Calculated properties

[DD-r2SCANH with spin-orbit coupling] SbSe2 (C2/m): calculated energy gap = 1.32 eV
[r2SCANh] In14Ga13As2P27 (R3): calculated energy gap = 1.20 eV